First-principles data

DFT (r2SCAN) run on WMo2CrC4 in #44, Imm2 configuration, 67% heteroatomic pairs finished: DOS within ~0.4 eV of EF = 0.246 states/eV per atom, energy per atom referenced to the Amm2 atomic arrangement = -0.386 meV atom⁻¹
DFT-PBEsol run on CaOsFeO6 in #162, with the lattice vectors of BaOsFeO6 (remark: doubtful) finished: DOS within ~0.4 eV of EF = 0.475 states/eV per atom
DFT (r2SCAN) run on ordered Ga1.5Al1.5N2P in #156, ε_[11-20] = -4.5%, uniaxial finished: DOS within ~0.4 eV of EF = 0.073 states/eV per atom, energy relative to the unstrained structure = 19.56 meV atom⁻¹, σ (uniaxial, tension positive) = -10.27 GPa
HSEsol run on Ti2PtSiGe in #87 finished: DOS within ~0.4 eV of EF = 0.404 states/eV per atom
DFT (r2SCAN) run on FePt2B in Pnma, on the lattice of FeCo2B finished: DOS within ~0.4 eV of EF = 0.513 states/eV per atom, near-EF spin polarization = -28.52 %, highest spin moment of any atom = 2.091 μ_B
DFT (LDA) run on Fe7Pt2Co5 in P4/mmm finished: DOS within ~0.4 eV of EF = 1.013 states/eV per atom, near-EF spin polarization = -48.20 %, highest spin moment of any atom = 2.682 μ_B
DFT (r2SCAN) run on SrRh2SiGe in Fmm2, I4mm order finished: DOS within ~0.4 eV of EF = 0.314 states/eV per atom
DFT (r2SCAN) run on ordered Mn8Si0.5Ge0.5 in #12 finished: DOS within ~0.4 eV of EF = 1.124 states/eV per atom
DFT (r2SCAN) run on PbSn4HgSe6 in #10 finished: DOS within ~0.4 eV of EF = 0.225 states/eV per atom
DFT (r2SCAN) run on NpNi2 in #166, ε_[0001] = +1%, uniaxial finished: DOS within ~0.4 eV of EF = 1.140 states/eV per atom, energy relative to the unstrained structure = 0.828 meV atom⁻¹, σ (uniaxial, tension positive) = 1.821 GPa
DFT-PBEsol run on Fe2Al9 in P21/c finished: DOS within ~0.4 eV of EF = 0.473 states/eV per atom
vdW-DF2 run on In5BN5P in Cm finished: DOS within ~0.4 eV of EF = 0.044 states/eV per atom
DFT-PBEsol run on Ni9SbSn2 in #123 finished: DOS within ~0.4 eV of EF = 0.598 states/eV per atom
SCAN+rVV10 run on ordered Ta0.5Nb0.5Ir5 in #12 finished: DOS within ~0.4 eV of EF = 0.611 states/eV per atom
DFT (r2SCAN) run on Ti3Se5 in C2/c finished: DOS within ~0.4 eV of EF = 0.675 states/eV per atom
WC run on Bi2Ir2O7 in #227, +1.5% (111) biaxial strain, out-of-plane dimension fixed finished: DOS within ~0.4 eV of EF = 0.352 states/eV per atom, energy relative to the unstrained structure = 7.356 meV atom⁻¹, half-trace of the in-plane stress tensor (compression negative) = 6.482 GPa
DFT (r2SCAN) run on BaSr2CaMg4Co4Ga8 in I4/mmm finished: DOS within ~0.4 eV of EF = 0.519 states/eV per atom
DFT-PBEsol run on LaNbVSi2C in #123, under 15 GPa finished: DOS within ~0.4 eV of EF = 0.554 states/eV per atom
PBEsol+SOC run on VW3S7Te in #156 finished: DOS within ~0.4 eV of EF = 0.191 states/eV per atom, highest spin moment of any atom = 0.700 μ_B, highest atom-resolved orbital moment mL in absolute value = 0.003 μ_B
rVV10 run on FeNb2S6 in Cm, Cm order with 56% unlike pairs finished: DOS within ~0.4 eV of EF = 0.278 states/eV per atom, near-EF spin polarization = -6.05 %, highest spin moment of any atom = 0.708 μ_B, total energy with respect to the Cm configuration with 67% unlike-atom pairs = 31.23 meV atom⁻¹
DFT-PBEsol run on ordered Ta0.5Nb0.5Co2 in #164, P-3m1 configuration, 38% heteroatomic pairs finished: DOS within ~0.4 eV of EF = 1.430 states/eV per atom, near-EF spin polarization = -5.26 %, highest spin moment of any atom = 0.385 μ_B, energy per atom referenced to the P63mc atomic arrangement = -0.590 meV atom⁻¹
r2SCAN+rVV10 run on Os3O6Br5Cl in #42, ε_[100] = +2%, uniaxial finished: DOS within ~0.4 eV of EF = 0.665 states/eV per atom
DFT (r2SCAN) run on C14 NbCo2 in P63/mmc finished: DOS within ~0.4 eV of EF = 1.157 states/eV per atom, near-EF spin polarization = -20.17 %, highest spin moment of any atom = 1.737 μ_B
HSE03 run on Ni3Pd6Sn2Bi in P3m1 finished: DOS within ~0.4 eV of EF = 0.438 states/eV per atom
HSEsol run on Co2AgCu in #8 (remark: doubtful: the cells may be in different spin or electronic states, so their differences needn't come from the stated change) finished: DOS within ~0.4 eV of EF = 0.254 states/eV per atom, near-EF spin polarization = -10.58 %, highest spin moment of any atom = 2.228 μ_B
rMS-RPBEl run on SrAuAl in #62, with the lattice vectors of CaAuAl finished: DOS within ~0.4 eV of EF = 0.412 states/eV per atom
OFR2 run on Ga6AlAsSb6 in #160 finished: DOS within ~0.4 eV of EF = 0.054 states/eV per atom
rMS-RPBEl run on ScTi3Bi2P2 in #156, P3m1 configuration, 24% heteroatomic pairs (remark: doubtful: a label or description may not fit the structure that was computed) finished: DOS within ~0.4 eV of EF = 0.624 states/eV per atom
HSE03 run on Pt5Zn3 in #55 finished: DOS within ~0.4 eV of EF = 0.410 states/eV per atom
DFT (r2SCAN) run on AgPSe in #62, biaxially strained by +1.6% in the (001) plane finished: DOS within ~0.4 eV of EF = 0.135 states/eV per atom, energy relative to the unstrained structure = 2.258 meV atom⁻¹, half-trace of the in-plane stress tensor (compression negative) = 0.997 GPa
DFT (r2SCAN) run on NbSTe in #216, with the lattice vectors of PtSTe finished: DOS within ~0.4 eV of EF = 0.691 states/eV per atom, stiffness matrix element C11 = 16.06 GPa, stiffness matrix element C12 = 58.01 GPa, stiffness matrix element C44 = -21.39 GPa
DFT (r2SCAN) run on ZnCuAl4O8 in #216 finished: DOS within ~0.4 eV of EF = 0.222 states/eV per atom, near-EF spin polarization = -97.94 %, highest spin moment of any atom = 0.649 μ_B